B on P's site in InAl3P4 (space group P-43m) (an ordered alloy, in the growth that favours it most, with chemical potentials relative to the elements of -0.25 eV for B and -0.76 eV for P) was studied in r²SCAN with HSE06 band edges (remark: not checked against measurements), where its charge-state +1 formation energy (E<sub>F</sub> at the VB maximum) equals 3.55 eV, its charge-state 0 formation energy (E<sub>F</sub> at the VB maximum) equals 3.70 eV, its charge-state -1 formation energy (E<sub>F</sub> at the VB maximum) equals 4.41 eV, its charge-state -2 formation energy (E<sub>F</sub> at the VB maximum) equals 5.68 eV and its midgap formation energy equals 3.21 eV.
Within r²SCAN with HSE06 band edges, a Gd substitutional on Be (Gd<sub>Be</sub>) in alpha-BeO (under the most favourable growth conditions for the dopant, Δμ_Gd = -0.68 eV and Δμ_Be = -0.16 eV relative to the elemental phases) (remark: the guest's 4f shell is frozen; not checked against measurements) is found to have a charge-state +1 formation energy (E<sub>F</sub> at the VB maximum) of 0.14 eV, a charge-state 0 formation energy (E<sub>F</sub> at the VB maximum) of 7.95 eV, a charge-state -1 formation energy (E<sub>F</sub> at the VB maximum) of 16.33 eV, a charge-state -2 formation energy (E<sub>F</sub> at the VB maximum) of 24.96 eV and a midgap formation energy of 4.92 eV.
A Pb substitutional on In (Pb<sub>In</sub>) in ordered In<sub>0.25</sub>Al<sub>0.75</sub>As (space group P-43m) (ordered alloy, at the chemical-potential limit that minimizes the defect formation energy, μ_Pb = -0.18 eV and μ_In = -0.77 eV referenced to the elements) was studied in r²SCAN with HSE06 band edges (remark: not checked against measurements), where its charge-state +1 formation energy (E<sub>F</sub> at the VB maximum) equals -0.28 eV, its charge-state 0 formation energy (E<sub>F</sub> at the VB maximum) equals 1.17 eV, its charge-state -1 formation energy (E<sub>F</sub> at the VB maximum) equals 3.04 eV and its midgap formation energy equals 0.80 eV.
Within r²SCAN with HSE06 band edges, a Ce substitutional on W (Ce<sub>W</sub>) in WO<sub>3</sub> (space group P2<sub>1</sub>/c) (under the most favourable growth conditions for the dopant, Δμ_Ce = -8.97 eV and Δμ_W = -5.96 eV relative to the elemental phases) (remark: not checked against measurements) is found to have a charge-state +2 formation energy (E<sub>F</sub> at the VB maximum) of 1.93 eV, a charge-state +1 formation energy (E<sub>F</sub> at the VB maximum) of 3.12 eV, a charge-state 0 formation energy (E<sub>F</sub> at the VB maximum) of 4.18 eV, a charge-state -1 formation energy (E<sub>F</sub> at the VB maximum) of 5.97 eV, a charge-state -2 formation energy (E<sub>F</sub> at the VB maximum) of 7.01 eV and a midgap formation energy of 3.90 eV.
A Ca substitutional on Al (Ca<sub>Al</sub>) in YAG (Al<sub>5</sub>Y<sub>3</sub>O<sub>12</sub>) (Wyckoff 16a site with 6 O neighbours, mean distance 1.92 Å, under the most favourable growth conditions, Δμ_Ca = -5.31 eV and Δμ_Al = -6.85 eV relative to the elemental phases) was studied in r²SCAN with HSE06 band edges + a polaron self-interaction correction (remark: not converged with the cell's size; not checked against measurements), where its charge-state 0 formation energy (E<sub>F</sub> at the VB maximum) equals 2.65 eV.
B on N's site in ScAl7N8 (space group Cm) (an ordered alloy, on the 2a site with 4 Al neighbours at a mean 1.94 Å, with the pure elements as reservoirs) was studied in HSE06 hybrid DFT (remark: not checked against measurements), where its charge-state +5 formation energy (E<sub>F</sub> at the VB maximum) equals -1.63 eV and its charge-state +4 formation energy (E<sub>F</sub> at the VB maximum) equals -0.64 eV.
A Sb substitutional on Cd (Sb<sub>Cd</sub>) in sphalerite-type CdTe (under the most favourable growth conditions for the dopant, Δμ_Sb = 0 eV and Δμ_Cd = -0.81 eV relative to the elemental phases) was studied in r²SCAN+rVV10 with HSE06 band edges + a polaron self-interaction correction (remark: not checked against measurements), where its charge-state 0 formation energy (E<sub>F</sub> at the VB maximum) equals 1.55 eV.
Pd on Ti's site in tetragonal PbTiO3 (space group P4mm) (in the growth that favours it most, with chemical potentials relative to the elements of -0.15 eV for Pd and -8.05 eV for Ti) was studied in r²SCAN with HSE06 band edges (remark: not checked against measurements), where its charge-state 0 formation energy (E<sub>F</sub> at the VB maximum) equals 1.76 eV, its charge-state -1 formation energy (E<sub>F</sub> at the VB maximum) equals 2.83 eV, its charge-state -2 formation energy (E<sub>F</sub> at the VB maximum) equals 4.18 eV, its charge-state -3 formation energy (E<sub>F</sub> at the VB maximum) equals 6.32 eV, its charge-state -4 formation energy (E<sub>F</sub> at the VB maximum) equals 8.42 eV and its midgap formation energy equals 1.12 eV.
Pt on Al's site in GaAl3P4 (space group P-43m) (an ordered alloy, in the growth that favours it most, with chemical potentials relative to the elements of -1.29 eV for Pt and -0.95 eV for Al) was studied in r²SCAN with HSE06 band edges (remark: not checked against measurements), where its charge-state +2 formation energy (E<sub>F</sub> at the VB maximum) equals 1.91 eV, its charge-state +1 formation energy (E<sub>F</sub> at the VB maximum) equals 2.10 eV, its charge-state 0 formation energy (E<sub>F</sub> at the VB maximum) equals 2.84 eV, its charge-state -1 formation energy (E<sub>F</sub> at the VB maximum) equals 4.11 eV, its charge-state -2 formation energy (E<sub>F</sub> at the VB maximum) equals 6.16 eV and its midgap formation energy equals 2.84 eV.
Within r²SCAN+rVV10 with HSE06 band edges, a Bi substitutional on Ge (Bi<sub>Ge</sub>) in cristobalite-like GeSe<sub>2</sub> (space group I-42d) (under the most favourable growth conditions for the dopant, Δμ_Bi = -1.09 eV and Δμ_Ge = -0.9 eV relative to the elemental phases) (remark: not converged with the cell's size; not checked against measurements) is found to have a charge-state +1 formation energy (E<sub>F</sub> at the VB maximum) of 0.86 eV, a charge-state 0 formation energy (E<sub>F</sub> at the VB maximum) of 1.50 eV, a charge-state -1 formation energy (E<sub>F</sub> at the VB maximum) of 2.35 eV and a midgap formation energy of 1.16 eV.
I on S's site in zinc-blende ZnS (space group F-43m) (in the growth that favours it most, with chemical potentials relative to the elements of -1.06 eV for I and -1.97 eV for S) was studied in r²SCAN with HSE06 band edges + a hydrogenic model with r²SCAN's band mass (remark: not converged with the cell's size; not checked against measurements), where its charge-state 0 formation energy (E<sub>F</sub> at the VB maximum) equals 2.22 eV.
A K substitutional on Ta (K<sub>Ta</sub>) in anosovite-type Ta<sub>3</sub>N<sub>5</sub> (8f Wyckoff site, 6 N neighbours at a mean 2.09 Å, Δμ_K = -0.75 eV, Δμ_Ta = -1.68 eV) was studied in r²SCAN with HSE06 band edges (remark: not converged with the cell's size; not checked against measurements), where its charge-state +4 formation energy (E<sub>F</sub> at the VB maximum) equals 3.55 eV, its charge-state +3 formation energy (E<sub>F</sub> at the VB maximum) equals 3.71 eV, its charge-state +2 formation energy (E<sub>F</sub> at the VB maximum) equals 4.03 eV, its charge-state -2 formation energy (E<sub>F</sub> at the VB maximum) equals 9.42 eV, its charge-state -3 formation energy (E<sub>F</sub> at the VB maximum) equals 11.81 eV and its midgap formation energy equals 6.30 eV.
Within r²SCAN with HSE06 band edges, a Cd substitutional on Ga (Cd<sub>Ga</sub>) in corundum-type Ga<sub>2</sub>O<sub>3</sub> (under the most favourable growth conditions for the dopant, Δμ_Cd = -1.6 eV and Δμ_Ga = -3.53 eV relative to the elemental phases) (remark: not checked against measurements) is found to have a charge-state -1 formation energy (E<sub>F</sub> at the VB maximum) of 4.04 eV and a midgap formation energy of 1.72 eV.
A Sb substitutional on Se (Sb<sub>Se</sub>) in ordered Mg<sub>0.25</sub>Zn<sub>0.75</sub>Se (space group P-43m) (ordered structure, atoms exchanged with the bulk elements) was studied in HSE06 hybrid DFT (remark: not checked against measurements), where its charge-state -1 formation energy (E<sub>F</sub> at the VB maximum) equals 4.38 eV.
O in an interstitial position (O<sub>i</sub>) in ordered AlSb<sub>0.5</sub>As<sub>0.5</sub> (space group P-4m2) (ordered structure, atoms exchanged with the bulk elements) was studied in HSE06 hybrid DFT (remark: not converged with the cell's size; a lower state may be missing; not checked against measurements), where its charge-state 0 formation energy (E<sub>F</sub> at the VB maximum) equals -1.81 eV.
Within r²SCAN+rVV10 with HSE06 band edges, an Au substitutional on Mo (Au<sub>Mo</sub>) in 3R-MoS<sub>2</sub> (under the most favourable growth conditions for the dopant, Δμ_Au = -0.18 eV and Δμ_Mo = -2.97 eV relative to the elemental phases) (remark: not checked against measurements) is found to have a charge-state +1 formation energy (E<sub>F</sub> at the VB maximum) of 4.19 eV, a charge-state 0 formation energy (E<sub>F</sub> at the VB maximum) of 4.37 eV, a charge-state -1 formation energy (E<sub>F</sub> at the VB maximum) of 5.01 eV, a charge-state -2 formation energy (E<sub>F</sub> at the VB maximum) of 6.25 eV, a charge-state -3 formation energy (E<sub>F</sub> at the VB maximum) of 7.89 eV and a midgap formation energy of 4.30 eV.
N in an interstitial position (N<sub>i</sub>) in ordered Ga<sub>0.875</sub>Al<sub>0.125</sub>As (space group F-43m) (ordered alloy, under the most favorable growth conditions for the defect, Δμ_N = -2.01 eV relative to the elemental phase) was studied in r²SCAN with HSE06 band edges (remark: a lower state may be missing; the defect may not keep this charge in a larger cell; not checked against measurements), where its charge-state +2 formation energy (E<sub>F</sub> at the VB maximum) equals 4.87 eV.
Within r²SCAN with HSE06 band edges, interstitial Fe in ferroelectric LiNbO3 (space group R3c) (in the growth that favours it most, with chemical potentials relative to the elements of 0 eV for Fe) (remark: a lower state may be missing; the guest may have taken a host atom's site; not checked against measurements) is found to have a charge-state +5 formation energy (E<sub>F</sub> at the VB maximum) of -12.27 eV, a charge-state +3 formation energy (E<sub>F</sub> at the VB maximum) of -9.28 eV, a charge-state +2 formation energy (E<sub>F</sub> at the VB maximum) of -5.99 eV, a charge-state +1 formation energy (E<sub>F</sub> at the VB maximum) of -1.82 eV and a midgap formation energy of -1.73 eV.
Interstitial Al in Mg3CdTe4 (space group P-43m) (an ordered alloy, in the growth that favours it most, with chemical potentials relative to the elements of 0 eV for Al) was studied in r²SCAN+rVV10 with HSE06 band edges (remark: a lower state may be missing; not checked against measurements), where its charge-state +2 formation energy (E<sub>F</sub> at the VB maximum) equals -0.38 eV, its charge-state +1 formation energy (E<sub>F</sub> at the VB maximum) equals 0.65 eV, its charge-state -1 formation energy (E<sub>F</sub> at the VB maximum) equals 5.58 eV, its charge-state -2 formation energy (E<sub>F</sub> at the VB maximum) equals 8.69 eV and its midgap formation energy equals 2.02 eV.
Within HSE06 hybrid DFT, a C substitutional on O (C<sub>O</sub>) in tetragonal perovskite TiBaO<sub>3</sub> (substitutional on Wyckoff site 2c, surrounded by 2 titanium atoms at a mean 1.99 Å, atoms taken from and returned to the pure elements) (remark: the perfect host is probably unstable at 0 K; not checked against measurements) is found to have a charge-state +4 formation energy (E<sub>F</sub> at the VB maximum) of -2.27 eV and a charge-state -2 formation energy (E<sub>F</sub> at the VB maximum) of 13.25 eV.
N in an interstitial position (N<sub>i</sub>) in luzonite Ga<sub>0.75</sub>Al<sub>0.25</sub>As (ordered alloy, under the most favorable growth conditions for the defect, Δμ_N = -2.01 eV relative to the elemental phase) was studied in r²SCAN with HSE06 band edges (remark: a lower state may be missing; not checked against measurements), where its charge-state +1 formation energy (E<sub>F</sub> at the VB maximum) equals 4.24 eV, its charge-state 0 formation energy (E<sub>F</sub> at the VB maximum) equals 4.31 eV, its charge-state -1 formation energy (E<sub>F</sub> at the VB maximum) equals 5.09 eV, its charge-state -3 formation energy (E<sub>F</sub> at the VB maximum) equals 8.95 eV and its midgap formation energy equals 4.25 eV.
Within r²SCAN+rVV10 with HSE06 band edges, Li on Ge's site in Ge4SeS3 (space group P-1) (an ordered alloy, on the 2i site with 3 S neighbours at a mean 2.44 Å, in the growth that favours it most, with chemical potentials relative to the elements of -2.18 eV for Li and 0 eV for Ge) (remark: not checked against measurements) is found to have a charge-state -1 formation energy (E<sub>F</sub> at the VB maximum) of 0.99 eV and a midgap formation energy of 0.18 eV.
Within HSE06 hybrid DFT, a Sn substitutional on Sb (Sn<sub>Sb</sub>) in ordered AlSb<sub>0.75</sub>As<sub>0.25</sub> (space group P-43m) (ordered structure, atoms exchanged with the bulk elements) (remark: not converged with the cell's size; not checked against measurements) is found to have a charge-state 0 formation energy (E<sub>F</sub> at the VB maximum) of 1.64 eV.
Ta in an interstitial position (Ta<sub>i</sub>) in zircon-type ZrSiO<sub>4</sub> (optimal growth conditions for doping, Ta at -0.46 eV on a chemical-potential scale where the pure element is 0) was studied in r²SCAN with HSE06 band edges (remark: a lower state may be missing; not checked against measurements), where its charge-state +2 formation energy (E<sub>F</sub> at the VB maximum) equals -1.35 eV, its charge-state +1 formation energy (E<sub>F</sub> at the VB maximum) equals 3.07 eV, its charge-state 0 formation energy (E<sub>F</sub> at the VB maximum) equals 8.07 eV, its charge-state -2 formation energy (E<sub>F</sub> at the VB maximum) equals 19.42 eV, its charge-state -3 formation energy (E<sub>F</sub> at the VB maximum) equals 25.39 eV and its charge-state -4 formation energy (E<sub>F</sub> at the VB maximum) equals 32.26 eV.
Within HSE06 hybrid DFT, a Pt substitutional on Ce (Pt<sub>Ce</sub>) in ceria (CeO<sub>2</sub>) (space group Fm-3m) (Δμ<sub>i</sub> = 0 for all elements, relative to the elemental phases) (remark: an unsure finite-size correction; a hybrid suits this metal reservoir poorly; not checked against measurements) is found to have a charge-state +6 formation energy (E<sub>F</sub> at the VB maximum) of 4.20 eV.
A Ge substitutional on Sb (Ge<sub>Sb</sub>) in BiSbTe<sub>3</sub> (space group P2/m) (ordered alloy, at the chemical-potential limit that minimizes the defect formation energy, μ_Ge = -0.26 eV and μ_Sb = -0.33 eV referenced to the elements) was studied in r²SCAN+rVV10 with HSE06 band edges (remark: an unsure finite-size correction; not checked against measurements), where its charge-state -1 formation energy (E<sub>F</sub> at the VB maximum) equals 0.42 eV and its midgap formation energy equals 0.12 eV.
P in an interstitial position (P<sub>i</sub>) in stibnite Sb<sub>2</sub>S<sub>3</sub> (optimal growth conditions for doping, P at 0 eV on a chemical-potential scale where the pure element is 0) was studied in r²SCAN+rVV10 with HSE06 band edges (remark: a lower state may be missing; not checked against measurements), where its charge-state -3 formation energy (E<sub>F</sub> at the VB maximum) equals 5.66 eV and its midgap formation energy equals 1.07 eV.
Within r²SCAN with HSE06 band edges, interstitial Ar in rutile GeO2 (space group P42/mnm) (in the growth that favours it most, with chemical potentials relative to the elements of 0 eV for Ar) (remark: a lower state may be missing; the guest may have taken a host atom's site; not checked against measurements) is found to have a charge-state +2 formation energy (E<sub>F</sub> at the VB maximum) of 7.38 eV and a midgap formation energy of 11.14 eV.
A Se substitutional on N (Se<sub>N</sub>) in Si<sub>2</sub>CN<sub>4</sub> (space group Aea2) (on the 8b position, coordinated by 1 C at 1.21 Å on average, with μ_Se = 0 eV and μ_N = 0 eV relative to the elemental phases) was studied in r²SCAN with HSE06 band edges (remark: the host itself is unstable; the chemical potentials are unsure; not converged with the cell's size; not checked against measurements), where its charge-state +1 formation energy (E<sub>F</sub> at the VB maximum) equals 0.57 eV, its charge-state 0 formation energy (E<sub>F</sub> at the VB maximum) equals 3.07 eV, its charge-state -1 formation energy (E<sub>F</sub> at the VB maximum) equals 6.70 eV and its midgap formation energy equals 3.07 eV.
Within r²SCAN+rVV10 with HSE06 band edges, Re on Bi's site in rhombohedral Bi2Te3 (space group R-3m) (in the growth that favours it most, with chemical potentials relative to the elements of 0 eV for Re and -0.3 eV for Bi) (remark: the defect may not keep this charge in a larger cell; not checked against measurements) is found to have a charge-state +3 formation energy (E<sub>F</sub> at the VB maximum) of 2.13 eV and a charge-state +2 formation energy (E<sub>F</sub> at the VB maximum) of 1.81 eV.
A vanadium substitutional on Al in ordered Ga<sub>0.5</sub>Al<sub>0.5</sub>Sb (space group P-4m2) (ordered alloy, at the chemical-potential limit that minimizes the defect formation energy, μ_V = -0.36 eV and μ_Al = -0.36 eV referenced to the elements) was studied in r²SCAN+rVV10 with HSE06 band edges (remark: the defect may not keep this charge in a larger cell; not checked against measurements), where its charge-state -2 formation energy (E<sub>F</sub> at the VB maximum) equals 3.95 eV.
A Cr substitutional on Pb (Cr<sub>Pb</sub>) in orthorhombic ZrPbO<sub>3</sub> (4g site, ⟨d(O)⟩ = 2.50 Å over 4 neighbours, most favourable growth regime, μ_Cr − μ_Cr(elemental) = -2.4 eV, μ_Pb − μ_Pb(elemental) = 0 eV) was studied in r²SCAN with HSE06 band edges (remark: not checked against measurements), where its charge-state +4 formation energy (E<sub>F</sub> at the VB maximum) equals -2.77 eV, its charge-state +3 formation energy (E<sub>F</sub> at the VB maximum) equals -2.58 eV, its charge-state +2 formation energy (E<sub>F</sub> at the VB maximum) equals -1.29 eV, its charge-state +1 formation energy (E<sub>F</sub> at the VB maximum) equals -0.30 eV, its charge-state 0 formation energy (E<sub>F</sub> at the VB maximum) equals 2.14 eV and its charge-state -1 formation energy (E<sub>F</sub> at the VB maximum) equals 5.99 eV.